compound  symmetry  system  functional  result  experiment
RbUO3Cl  P21/m  -  r2SCAN  density 5.30 g cm⁻³; decomposition energy ΔE_d (compound minus competing phases) -18 meV/atom; E_coh per atom 5.60 eV atom⁻¹  -
triclinic CaGe2O5  -  -  r2SCAN  density 4.85 g cm⁻³; decomposition energy ΔE_d (compound minus competing phases) -11 meV/atom; E_coh per atom 5.29 eV atom⁻¹  CaGe2O5 (phase not stated): density 4.86 g/cm³
Li2MoOsAl4  P4/mmm  -  PBEsol  density 6.06 g cm⁻³; DOS at E_F 0.46 per eV per atom  -
CsCd4P3  P4/mmm  -  r2SCAN  density 5.32 g cm⁻³; decomposition energy ΔE_d (compound minus competing phases) -1 meV/atom; E_coh per atom 2.19 eV atom⁻¹  -
RbPtTl  P4/nmm  -  r2SCAN  density 7.47 g cm⁻³; decomposition energy ΔE_d (compound minus competing phases) 69 meV/atom; DOS at E_F 0.32 per eV per atom  -
PbV2Cl6  R3  -  r2SCAN+rVV10  density 3.95 g cm⁻³; decomposition energy ΔE_d (compound minus competing phases) 97 meV/atom; E_coh per atom 3.89 eV atom⁻¹  -
Mg5Al4Pb3C4  R-3m  no spin  r2SCAN+rVV10  density 5.68 g cm⁻³; E_coh per atom 4.14 eV atom⁻¹; DOS at E_F 0.072 per eV per atom  -
Na2HgGe  Cmcm  -  r2SCAN  density 5.23 g cm⁻³; DOS at E_F 0.08 per eV per atom  -